According to SevenNet-l3i5 (machine-learned potential), CaRhZn5 (P4/mmm, tetragonal) has a mean atomic volume of 19.0 Å^3/atom.
At the TM level, sodium hexafluorotantalate (Fm-3m, cubic) shows a mean atomic volume of 18.0 Å^3/atom.
According to HSE03, HgSiSe (Pmn21, orthorhombic) (remark: doubtful: it relaxed to a cell whose proportions differ from the given one's by over 8%) has a mean atomic volume of 26.3 Å^3/atom.
According to r2SCAN+rVV10+SOC, GeBi4STe6 (P-3m1, trigonal) has a mean atomic volume of 32.0 Å^3/atom.
According to HISS, Al7As5Sb2 (R3m) (at 3 GPa) has a mean atomic volume of 23.5 Å^3/atom.
According to LDA, SnSi3 (Cm) has a mean atomic volume of 22.9 Å^3/atom.
According to CAM-B3LYP+SOC, Ga3AlP2Sb2 (R3m, rhombohedral) (uniaxial strain ε = -2.4% along [11-20]) has a mean atomic volume of 24.1 Å^3/atom.
At the r2SCAN level, YBiO2S (P3m1, trigonal) shows a mean atomic volume of 17.5 Å^3/atom.
According to PET-OMAD-S (machine-learned potential), Cu2CdGeTe2Se2 (C2, monoclinic) has a mean atomic volume of 25.2 Å^3/atom.
At the r2SCAN level, LiTaO2 (P63/mmc, hexagonal) shows a mean atomic volume of 9.5 Å^3/atom.
According to r2SCAN, CsScTe2 (P63/mmc, hexagonal) has a mean atomic volume of 36.2 Å^3/atom.
At the PET-OMAD-S (machine-learned potential) level, ZrPd2Mg (P63/mmc, hexagonal) shows a mean atomic volume of 17.5 Å^3/atom.